## Sc2BiSe (P-6m2)
phonons alone in r2SCAN, at 300 K results
electron MFP at 300 K from r²SCAN: 6.5 nm

## ScHf3N4 (Pm-3m)
phonons alone in r2SCAN, at 300 K results
electron MFP at 300 K from r²SCAN: 6.8 nm